Calculated properties

compound & case & method & remark & thermochemical reaction threshold ΔE(0 K) [eV] \\
\hline
the gas-phase dissociative ionization e⁻ + Li(O2CH) → Li⁺ + O2CH + 2 e⁻ & - & CCSD(T)//ωB97X-D3(BJ) & not checked against measurements & 10.84 \\
gas-phase ion-pair formation e⁻ + AlMe2(vinyl) → AlMe2⁺ + C2H3⁻ + e⁻ & - & B2GP-PLYP-D3(BJ)//ωB97X-D3(BJ) & not checked against measurements & 9.40 \\
gas-phase dissociative electron attachment e⁻ + Mo(O)Et → MoEt + O⁻ & - & B2GP-PLYP-D3(BJ)//ωB97X-D3(BJ) & not checked against measurements & 4.90 \\
the gas-phase dissociative electron attachment e⁻ + RuCl3 → RuCl2⁻ + Cl & - & r2SCAN-D4//ωB97X-D3(BJ) & not checked against measurements & 0.32 \\
polar dissociation of an isolated TaF$_{3}$Cl$_{2}$ molecule to TaF$_{3}$Cl⁺ and Cl⁻ by electron impact & - & PBE0-D3(BJ)//ωB97X-D3(BJ) & not checked against measurements & 8.10 \\
electron-induced cleavage of a free (CF$_{3}$)$_{2}$CHOH molecule into neutral CF$_{3}$CHCF$_{3}$, the OH⁺ fragment ion and 2 outgoing electrons & parent molecule: hexafluoroisopropanol & B2GP-PLYP-D3(BJ)//ωB97X-D3(BJ) & this method's mean absolute error is over its lab check's limit & 16.89 \\
the gas-phase dissociative ionization e⁻ + NbO2(OH) → NbO(OH)⁺ + O + 2 e⁻ & - & CCSD(T)//ωB97X-D3(BJ) & not checked against measurements; some of this molecule's thresholds have a large triples correction & 14.15 \\
the gas-phase ion-pair formation e⁻ + HfClBr → HfBr⁺ + Cl⁻ + e⁻ & - & r2SCAN-D4//ωB97X-D3(BJ) & not checked against measurements & 8.62 \\